{"formula": "strontium platinum fluoride (SrPtF6)", "sg": "Fm-3m", "xc": "DFT (PBEsol)", "remark": "doubtful", "directional harmonic mean hole mass ⟨1/mh*⟩⁻¹ [m0]": 5.710}
{"formula": "magnesium zinc selenide (MgZn5Se6)", "sg": "R32", "xc": "DFT (r2SCAN)", "directional harmonic mean hole mass ⟨1/mh*⟩⁻¹ [m0]": 0.297, "median optical transition energy E_med [eV]": 5.476}